When SrHfV2O8 [C2/m, monoclinic] ([001] axis strained by +1.5%, remaining dimensions unchanged) is calculated with DFT (r2SCAN), the energy relative to the unstrained cell is 1.143 meV/atom and the uniaxial stress, positive in tension is 1.572 GPa.
When In3AlAs2Sb2 [Cmm2, orthorhombic] (uniaxial strain ∥ [010]: +1%) is calculated with DFT (PBEsol), the energy relative to the unstrained cell is 0.617 meV/atom and the uniaxial stress, positive in tension is 0.671 GPa.
We ran DFT (PBEsol) on orthorhombic MgSiN2 (uniaxial strain ∥ [100]: -2.4%) and found that its energy relative to the unstrained cell is 4.451 meV/atom and its uniaxial stress, positive in tension is -5.457 GPa.
We ran DFT (PBEsol) on In4Sb3P [Cm, monoclinic] (uniaxial strain ∥ [001]: +2%) and found that its energy relative to the unstrained cell is 2.255 meV/atom and its uniaxial stress, positive in tension is 1.173 GPa.
We ran r2SCAN+SOC on In2Al2SbAs3 [P-4m2, tetragonal] (uniaxial strain ∥ [001]: -0.75%) and found that its energy relative to the unstrained cell is 0.273 meV/atom and its uniaxial stress, positive in tension is -0.425 GPa.
When α-GeTe ([1-100] axis strained by +1%, remaining dimensions unchanged) is calculated with WC, the energy relative to the unstrained cell is 0.845 meV/atom and the uniaxial stress, positive in tension is 1.032 GPa.
When ScInAl2N4 [C2/m, monoclinic] ((100)-plane biaxial strain: -0.8%) is calculated with DFT (r2SCAN), the energy relative to the unstrained cell is 2.461 meV/atom and the mean in-plane stress, positive in tension is -4.610 GPa.
We ran PET-MAD-S 1.6 (machine-learned potential) on ε-FeSi-type NiSi (uniaxial strain ∥ [001]: +2.4%) and found that its energy relative to the unstrained cell is -0.247 meV/atom and its uniaxial stress, positive in tension is -0.506 GPa.
When ScBiSb2Se2Te4 [Pm, monoclinic] ((010)-plane biaxial strain: +1.5%) is calculated with rVV10, the energy relative to the unstrained cell is 2.632 meV/atom and the mean in-plane stress, positive in tension is 0.843 GPa.
When NaRhF6 [R-3] (-1.6% biaxial strain in the (0001) plane) is calculated with SevenNet-0 (machine-learned potential) (remark: doubtful: it relaxed to a cell whose proportions differ from the given one's by over 8%), the energy relative to the unstrained cell is 0.226 meV/atom and the mean in-plane stress, positive in tension is -0.146 GPa.
We ran DFT (PBEsol) on SrPbSn2O6 [R3, rhombohedral] ([0001] axis strained by +1.6%, remaining dimensions unchanged) and found that its energy relative to the unstrained cell is 1.176 meV/atom and its uniaxial stress, positive in tension is 1.526 GPa.
When MgZnTe2 [P-4m2, tetragonal] ((100)-plane biaxial strain: +1%) is calculated with DFT (PBEsol), the energy relative to the unstrained cell is 1.191 meV/atom and the mean in-plane stress, positive in tension is 0.762 GPa.
When In5GaP5As [P3m1] (+2% biaxial strain in the (11-20) plane, other dimensions held) is calculated with DFT (r2SCAN), the energy relative to the unstrained cell is 9.979 meV/atom and the mean in-plane stress, positive in tension is 3.025 GPa.
We ran PET-OMAD-S+D3(BJ) (machine-learned potential) on W4S3Se5 [P3m1, trigonal] ((0001)-plane biaxial strain: +2.4%) and found that its energy relative to the unstrained cell is 17.54 meV/atom and its mean in-plane stress, positive in tension is 6.258 GPa.
When wurtzite ZnSe [P6_3mc, hexagonal] (uniaxial strain ∥ [1-100]: +1%) is calculated with PET-MAD-S 1.6 (machine-learned potential), the energy relative to the unstrained cell is 0.549 meV/atom and the uniaxial stress, positive in tension is 0.779 GPa.
We ran DFT (r2SCAN) on PdTl2F6 [Fm-3m, cubic] (uniaxial strain ∥ [110]: -0.75%) and found that its energy relative to the unstrained cell is 0.062 meV/atom and its uniaxial stress, positive in tension is -0.155 GPa.
When GaBP2 [P3m1, trigonal] ((0001)-plane biaxial strain: -1.5%) is calculated with PET-OMAD-S+D3(BJ) (machine-learned potential), the energy relative to the unstrained cell is 5.238 meV/atom and the mean in-plane stress, positive in tension is -3.784 GPa.
When Sc3Pd2Ni [P4/mmm, tetragonal] (uniaxial strain ∥ [110]: -3%) is calculated with DFT (PBEsol) (remark: doubtful), the energy relative to the unstrained cell is 5.381 meV/atom.
When Ga3PAs2 [I-4m2, tetragonal] ((001)-plane biaxial strain: +1.2%) is calculated with DFT (PBEsol), the energy relative to the unstrained cell is 2.155 meV/atom and the mean in-plane stress, positive in tension is 1.407 GPa.
When rutile MgF2 [P4_2/mnm, tetragonal] ([001]–[110] shear strain: +4.5%) is calculated with DFT (PBEsol), the energy relative to the unstrained cell is 3.667 meV/atom and the shear stress is 2.389 GPa.
When Hf2Ge [I4/mcm, tetragonal] ((001) biaxial strain, ε∥ = -3%, ε⊥ = 0) is calculated with PET-OMat-S (machine-learned potential), the energy relative to the unstrained cell is 36.83 meV/atom and the mean in-plane stress, positive in tension is -10.55 GPa.
When HgHfCl6 [R-3, rhombohedral] ([0001] axis strained by +4.5%, remaining dimensions unchanged) is calculated with PET-OMat-S (machine-learned potential), the energy relative to the unstrained cell is 6.437 meV/atom and the uniaxial stress, positive in tension is 1.643 GPa.
When LaInO3 [P6_3/mmc, hexagonal] ((0001) biaxial strain, ε∥ = +2.4%, ε⊥ = 0) is calculated with DFT (r2SCAN), the energy relative to the unstrained cell is 15.86 meV/atom and the mean in-plane stress, positive in tension is 6.710 GPa.
We ran PBEsol+D3(BJ) on CsZn4P3 [P4/mmm, tetragonal] (uniaxial strain ∥ [001]: +2.4%) and found that its energy relative to the unstrained cell is 2.023 meV/atom and its uniaxial stress, positive in tension is 1.395 GPa.